DFT results

trigonal ordered ScIn₀.₅Ga₀.₅O₃ (P3̄m1), neutral antisite gallium on the scandium sublattice, 30-atom cell, from the pure elements; PW91 (remark: doubtful: it includes the strain energy of another functional's geometry); formation enthalpy 3.87 eV
monoclinic CSi₂N₄ (P2₁/m), (010) surface, 5.5 Å film; DFT-PBEsol; electron affinity (EA) 3.69 eV
monoclinic Nb₃Co₈ (C2/m), (100) surface, 12.0 Å film; DFT-PBE; magnetization M 0.51 μ_B/atom
tetragonal ordered HfSn₀.₅Si₀.₅O₄ (I4̄m2); DFT (LDA); unit-cell edge length a 6.631 Å; unit-cell edge length c 6.323 Å; ρ_calc 7.547 g/cm^3; ⟨d_NN⟩ 1.828 Å; average distance d_avg from Sn to the 4 nearest atoms 1.903 Å
Ta2NbSi6 (C222), (001) surface, 19.8 Å film; DFT-PBE; ⟨d_NN⟩ 2.591 Å; film thickness t from the outermost nuclear positions 17.80 Å; min. internuclear distance 2.541 Å
cubic ordered Sc₀.₇₅In₀.₂₅N (Pm3̄m), neutral vacancy on the nitrogen sublattice (next to 6 Sc), 32-atom cell; DFT-PBE (remark: doubtful); total spin magnetic moment of the cell 0.196 μB; largest on-site spin moment 0.013 μB
Co2AgCu (P4mm), (110) surface, 5.7 Å film; DFT-PBE; magnetization M 0.91 μ_B/atom
chalcopyrite AgGaTe₂, (110) surface, 6.7 Å film; DFT-PBEsol; calculated direct gap E_g,dir 0.946 eV [measured: bulk AgGaTe2 (chalcopyrite, I-42d): band gap = 1.32 eV (300 K)]
rock salt GaN, (001) surface, 10.7 Å film; DFT-HSE06; calculated direct gap E_g,dir 2.694 eV [measured: bulk GaN (P63mc): band gap = 3.5 eV (bulk)]
tetragonal TiTaNbC₃ (I4mm); DFT-PBEsol; heat of formation -0.78 eV atom⁻¹
orthorhombic PdNiSi₂ (Pmn2₁); PET-OMat-S (machine-learned potential); heat of formation -0.45 eV atom⁻¹
tetragonal SnO₂ (I4/m), (100) surface, 16.2 Å film; SevenNet-l3i5 (machine-learned potential); surface energy 0.75 J m⁻²
Cd3ZnTeSSe2 (Cm); DFT (LDA); mean atomic volume 26.3 Å³ per atom
wurtzite AlP (P6₃mc), neutral vacancy on the aluminum sublattice, 36-atom cell; DFT-PBEsol (remark: doubtful: the moment doesn't fit the electron count, so bands are partly filled on this k-mesh); total spin magnetic moment of the cell 1.141 μB; largest on-site spin moment 0.223 μB
trigonal ordered Cd₀.₅Zn₀.₅Se₀.₅Te₀.₅ (P3m1), (112̄0) surface, 8.7 Å film; DFT-PBEsol (remark: doubtful: it includes the strain energy of another functional's geometry); surface energy 0.17 J m⁻²
monoclinic ordered Sn₀.₅Ge₀.₅O₂ (C2); DFT-PBE; ρ_calc 3.439 g/cm^3; ⟨d_NN⟩ 1.831 Å; unit-cell edge length a 13.42 Å; b-axis lattice constant 5.230 Å; unit-cell edge length c 9.285 Å; β angle of the conventional unit cell 130.9 °